free-standing monolayer MoS2 (2H) under 2% biaxial compression | rev-vdW-DF2 (remark: such values missed their lab check) | valence band maximum relative to the vacuum level: -6.07 eV